formula; space group; system; functional; remark; ionization energy [eV]
Na₃HoCl₆; P2₁/c; (010) facet, terminated by Cl over Cl, from the bulk band edges; r2SCAN+rVV10; 4f levels left out; 8.05
ilmenite-type NiMnO₃; -; (0001) facet, terminated by Ni over 3 O, from the bulk band edges; r2SCAN+U; -; 5.74
BiHfSbO6; P-31c; (0001) surface, ending in half a plane of Bi over 3 O, from the bulk band edges; hybrid DFT (HSE06); -; 5.92
PbZr₃O₇; P2₁/m; (101) facet, terminated by O over PbZr, from the bulk band edges; hybrid DFT (HSE06); -; 6.19
SrVN2; P21/c; (110) surface, ending in half a plane of V2N4 over SrV, from the bulk band edges; DFT (r2SCAN); -; 3.27
LaCuO₂; P6₃/mmc; (101̄0) facet, terminated by CuO₂ over 2 La, from the bulk band edges; hybrid DFT (HSE06); -; 5.68
Zn2TeSe; Cm; (30-1) surface, ending in Zn3Te2Se2 over Zn, from the bulk band edges; hybrid DFT (HSE06); -; 5.77
Ba₂SrMoO₆; C2/m; (311̄) facet, terminated by O over O and O, from the bulk band edges; hybrid DFT (HSE06); -; 6.42